Simulation summary

- OH-terminated amorphous HfO2 (6.7 OH nm⁻²), reaction O-H* + MoCl5 → O-MoCl4* + HCl at a full inhibitor layer of ethanol (bound by EtOH + OH* → C2H5O* + H2O; 5.9 per nm²), less one molecule per cell,, 1.19 nm² of surface per supercell: HSE06-D3(BJ)//r2SCAN+rVV10 (remark: not checked against measurements; from a constrained structure, not a true saddle; one patch of a glass that a learned potential made) transition-state energy (relative to the separated reactants) -0.59 eV, shift of the transition-state energy by the inhibitor (inhibited less uninhibited surface, each at its best site) 1.77 eV
- clean W(110), reaction Hf(NEtMe)4 → C12H31HfN4* + H* (by C-H scission; Hf(NEtMe)4 = tetrakis(ethylmethylamido)hafnium) at a full inhibitor layer of pyridine (bound by pyridine → C5H4N* + ½ H2; 4.7 per nm²), 1.48 nm² of surface per supercell: optB88-vdW//r2SCAN+rVV10 (remark: not checked against measurements; an unconfirmed saddle; the inhibitors move aside, over an unknown barrier) transition-state energy (relative to the separated reactants) 1.30 eV, activation barrier (from the adsorbed state) 2.25 eV, shift of the transition-state energy by the inhibitor (inhibited less uninhibited surface, each at its best site) 4.03 eV